DFT results

- pristine ruthenium (0001) substrate, C atom (in CH3; bonded to 3 H, and to 3 Ru of the surface) of the adsorbed product of the step GaMe3 → GaMe2* + Me*, coverage 0.99 per nm²: RPBE ΔSCF on r2SCAN+rVV10 geometries (remark: not checked against measurements; the product may have lower forms) ΔBE(C 1s) vs. C bonded to 3 H and Ga in GaMe3(g) (adsorbate-free surface work function added) -0.50 eV